| compound | symmetry | case | functional | substitution energy E<sub>sub</sub> [eV] |
|---|---|---|---|---|
| KLaIn<sub>2</sub>Cl<sub>6</sub> | R3, #146 | S atom occupying a Cl lattice site (site 2 of 2), site fraction 1/18 | PET-OMat-S (machine-learned potential) | 2.27 |